First-principles data

CHGNet 0.3.0 (machine-learned potential) run on L12 Pd3Ti (space group Pm-3m), uniaxial strain ε = -1.5% along [111] finished: frequency of the lowest Γ-point optical mode (negative values denote imaginary frequencies) = 67.90 cm⁻¹
r²SCAN+rVV10 run on BiZnCu (space group Cmcm) finished: frequency of the lowest Γ-point optical mode (negative values denote imaginary frequencies) = 40.97 cm⁻¹
PBEsol run on AlScCO (space group P63mc) finished: frequency of the lowest Γ-point optical mode (negative values denote imaginary frequencies) = 121.4 cm⁻¹, κ_l,avg (300 K) = 25.51 W/(m·K), in-plane (⊥ c) lattice thermal conductivity at room temperature = 27.20 W/(m·K), κ_ph ∥ c at room temperature = 22.13 W/(m·K), average κ_L at room temperature (isotopically pure) = 25.53 W/(m·K)
PBEsol run on indium oxide (In2O3) (space group C2/m) finished: frequency of the lowest Γ-point optical mode (negative values denote imaginary frequencies) = 43.84 cm⁻¹
r2SCAN run on Sc2AgAsSe2 (space group I-4m2) finished: frequency of the lowest Γ-point optical mode (negative values denote imaginary frequencies) = 28.64 cm⁻¹, average ε_∞ = 6.863, n_∞ (orientational average) = 2.620
rev-vdW-DF2 run on BiSc2Se (space group R-3m) finished: frequency of the lowest Γ-point optical mode (negative values denote imaginary frequencies) = 116.1 cm⁻¹
rigid-ion Morse (force field) run on Sn2AlCuO6 (space group R3), pressurized to 8 GPa finished: frequency of the lowest Γ-point optical mode (negative values denote imaginary frequencies) = 106.3 cm⁻¹
PBEsol run on Cd4ZnS2Se3 (space group R3m) finished: frequency of the lowest Γ-point optical mode (negative values denote imaginary frequencies) = 25.29 cm⁻¹
r2SCAN run on sinoite (disilicon dinitride oxide), (100) in-plane biaxial strain of -1.6% finished: frequency of the lowest Γ-point optical mode (negative values denote imaginary frequencies) = 206.9 cm⁻¹, κ_l,avg (300 K) = 99.74 W/(m·K), average κ_L at room temperature (isotopically pure) = 101.4 W/(m·K)
PET-MAD-S 1.6 (machine-learned potential) run on MgAgYLa (space group P4mm) (remark: doubtful: it relaxed to a cell whose proportions differ from the given one's by over 8%) finished: frequency of the lowest Γ-point optical mode (negative values denote imaginary frequencies) = 70.66 cm⁻¹
HSE06 run on PdKCsGe2 (space group P-6m2), (10-10) in-plane biaxial strain of +2% finished: frequency of the lowest Γ-point optical mode (negative values denote imaginary frequencies) = 18.79 cm⁻¹
r2SCAN run on Ru3WC4 (space group R3m) finished: frequency of the lowest Γ-point optical mode (negative values denote imaginary frequencies) = 116.3 cm⁻¹
PET-MAD-S 1.6 (machine-learned potential) run on Zn3Pt2Sr (space group P6/mmm) finished: frequency of the lowest Γ-point optical mode (negative values denote imaginary frequencies) = 88.25 cm⁻¹
r2SCAN run on CaYNi2 (space group P4/mmm), on the lattice of CaYPt2 finished: frequency of the lowest Γ-point optical mode (negative values denote imaginary frequencies) = 76.20 cm⁻¹
HSE06 run on Sc2YLi3S3Te3 (space group P31m) finished: frequency of the lowest Γ-point optical mode (negative values denote imaginary frequencies) = 66.70 cm⁻¹
SevenNet-l3i5 (machine-learned potential) run on L12 TaCo3 (space group Pm-3m) finished: frequency of the lowest Γ-point optical mode (negative values denote imaginary frequencies) = 112.3 cm⁻¹